Simulation summary

## RuBiSb (space group P2_1/c, #14)
GGA-PBEsol results
lowest zone-centre optic mode frequency (negative when imaginary): 50.39 1/cm